First-principles data

According to DFT-PBEsol, SnPbGe10 (Cm) has a longitudinal speed of sound in a polycrystal of 4.186 km/s, a transverse speed of sound in a polycrystal of 2.377 km/s and an elastic Debye temperature of 268.3 K.
According to DFT-PBEsol, Hf2Zr4Ga3O3 (P1) has a longitudinal speed of sound in a polycrystal of 4.983 km/s, a transverse speed of sound in a polycrystal of 2.365 km/s and an elastic Debye temperature of 318.5 K.
At the LDA+SOC level, ordered SrSe0.25Te0.25S0.5 (Cmmm) shows a longitudinal speed of sound in a polycrystal of 4.516 km/s, a transverse speed of sound in a polycrystal of 2.636 km/s and an elastic Debye temperature of 284.1 K.
According to DFT-PBEsol, MgCuP (P63mc) has a longitudinal speed of sound in a polycrystal of 5.894 km/s, a transverse speed of sound in a polycrystal of 3.139 km/s and an elastic Debye temperature of 426.6 K.
According to DFT-PBEsol, MoW2N3 (Cm) has a longitudinal speed of sound in a polycrystal of 6.724 km/s, a transverse speed of sound in a polycrystal of 3.586 km/s and an elastic Debye temperature of 553.2 K.
At the DFT-PBEsol level, YCuSnSeS2 (Cc) shows a longitudinal speed of sound in a polycrystal of 3.809 km/s, a transverse speed of sound in a polycrystal of 2.244 km/s and an elastic Debye temperature of 267.5 K.
According to DFT-PBEsol, ordered Ga0.4Al0.6As0.6Sb0.4 (Imm2) has a longitudinal speed of sound in a polycrystal of 4.902 km/s, a transverse speed of sound in a polycrystal of 2.779 km/s and an elastic Debye temperature of 313.9 K.
According to DFT-PBEsol, CdSn3Se4 (Pm-3m) has a longitudinal speed of sound in a polycrystal of 3.828 km/s, a transverse speed of sound in a polycrystal of 2.038 km/s and an elastic Debye temperature of 231.0 K.
At the DFT-PBEsol level, ordered SrInAlTe2.5Se1.5 (P1) shows a longitudinal speed of sound in a polycrystal of 3.048 km/s, a transverse speed of sound in a polycrystal of 1.728 km/s and an elastic Debye temperature of 181.0 K.
According to DFT-r2SCAN, ordered TiPtSn0.25Si0.75 (P-43m) has a longitudinal speed of sound in a polycrystal of 5.406 km/s, a transverse speed of sound in a polycrystal of 2.823 km/s and an elastic Debye temperature of 361.6 K.
According to DFT-PBEsol, AgCuAl (Ama2) has a longitudinal speed of sound in a polycrystal of 4.845 km/s, a transverse speed of sound in a polycrystal of 2.305 km/s and an elastic Debye temperature of 319.1 K.
At the DFT-PBEsol level, BeRuTi2 (P4/mmm) shows a longitudinal speed of sound in a polycrystal of 6.827 km/s, a transverse speed of sound in a polycrystal of 3.715 km/s and an elastic Debye temperature of 518.4 K.
According to DFT-HSE06, Mg3Y6Al2In (Immm) has a longitudinal speed of sound in a polycrystal of 5.077 km/s, a transverse speed of sound in a polycrystal of 3.049 km/s and an elastic Debye temperature of 341.6 K.
At the DFT-PBEsol level, Zr2Ti2PdPt3Si4 (Fmm2) shows a longitudinal speed of sound in a polycrystal of 5.511 km/s, a transverse speed of sound in a polycrystal of 2.829 km/s and an elastic Debye temperature of 362.9 K.
At the PET-OMAD-S (machine-learned potential) level, Ta3Rh (Pm-3n) shows a longitudinal speed of sound in a polycrystal of 4.644 km/s, a transverse speed of sound in a polycrystal of 2.523 km/s and an elastic Debye temperature of 327.8 K.
According to DFT-PBEsol, ZnInGaTe2Se2 (C2) has a longitudinal speed of sound in a polycrystal of 3.267 km/s, a transverse speed of sound in a polycrystal of 1.831 km/s and an elastic Debye temperature of 199.5 K.
At the DFT-PBEsol level, V6CuAg3 (Amm2) shows a longitudinal speed of sound in a polycrystal of 5.323 km/s, a transverse speed of sound in a polycrystal of 2.517 km/s and an elastic Debye temperature of 350.2 K.
According to DFT-PBEsol, Hf2ZrS6 (Cm) has a longitudinal speed of sound in a polycrystal of 4.197 km/s, a transverse speed of sound in a polycrystal of 2.498 km/s and an elastic Debye temperature of 294.6 K.
According to DFT-PBEsol, Nb4VCr (Amm2) has a longitudinal speed of sound in a polycrystal of 5.310 km/s, a transverse speed of sound in a polycrystal of 1.986 km/s and an elastic Debye temperature of 267.6 K.
According to PET-OMAD-S (machine-learned potential), Ba2GaSbO6 (Fm-3m) has a longitudinal speed of sound in a polycrystal of 6.063 km/s, a transverse speed of sound in a polycrystal of 3.504 km/s and an elastic Debye temperature of 491.6 K.
At the PET-MAD-S 1.6 (machine-learned potential) level, SrPt4Ag (F-43m) shows a longitudinal speed of sound in a polycrystal of 3.942 km/s, a transverse speed of sound in a polycrystal of 2.089 km/s and an elastic Debye temperature of 262.8 K.
According to SevenNet-0 (machine-learned potential), Ba2AlTaO6 (barium aluminum tantalate) (Fm-3m) has a longitudinal speed of sound in a polycrystal of 5.989 km/s, a transverse speed of sound in a polycrystal of 3.321 km/s and an elastic Debye temperature of 467.3 K.
According to r2SCAN+D3(BJ), Eu2CuZn (R3m) has a longitudinal speed of sound in a polycrystal of 2.260 km/s, a transverse speed of sound in a polycrystal of 0.887 km/s and an elastic Debye temperature of 99.67 K.
At the DFT-PBEsol level, Sr3La3P3Te2Se (Cm) shows a longitudinal speed of sound in a polycrystal of 4.369 km/s, a transverse speed of sound in a polycrystal of 2.529 km/s and an elastic Debye temperature of 268.4 K.
At the PET-OMAD-S (machine-learned potential) level, Ga4As3Bi (P-43m) shows a longitudinal speed of sound in a polycrystal of 4.006 km/s, a transverse speed of sound in a polycrystal of 2.273 km/s and an elastic Debye temperature of 258.1 K.
According to DFT-PBEsol, ordered HfSi0.5Ge0.5 (Amm2) has a longitudinal speed of sound in a polycrystal of 4.872 km/s, a transverse speed of sound in a polycrystal of 2.760 km/s and an elastic Debye temperature of 354.3 K.
At the PET-MAD-S 1.6 (machine-learned potential) level, Mg2Cu6C (Fm-3m) shows a longitudinal speed of sound in a polycrystal of 4.723 km/s, a transverse speed of sound in a polycrystal of 1.841 km/s and an elastic Debye temperature of 269.5 K.
According to PET-OMat-S (machine-learned potential), LiNbCu4 (F-43m) has a longitudinal speed of sound in a polycrystal of 4.937 km/s, a transverse speed of sound in a polycrystal of 2.589 km/s and an elastic Debye temperature of 363.0 K.
According to DFT-PBEsol, NiPdAu2Sn8 (I4/mmm) has a longitudinal speed of sound in a polycrystal of 3.252 km/s, a transverse speed of sound in a polycrystal of 1.017 km/s and an elastic Debye temperature of 121.4 K.
At the PET-OMat-S (machine-learned potential) level, Mg6Al2N (Fm-3m) shows a longitudinal speed of sound in a polycrystal of 6.799 km/s, a transverse speed of sound in a polycrystal of 3.958 km/s and an elastic Debye temperature of 496.1 K.
At the DFT-PBEsol level, RuRh7 (Fm-3m) shows a longitudinal speed of sound in a polycrystal of 6.542 km/s, a transverse speed of sound in a polycrystal of 3.761 km/s and an elastic Debye temperature of 522.6 K.
At the SevenNet-0 (machine-learned potential) level, TaIr7 (Fm-3m) shows a longitudinal speed of sound in a polycrystal of 4.384 km/s, a transverse speed of sound in a polycrystal of 1.722 km/s and an elastic Debye temperature of 236.0 K.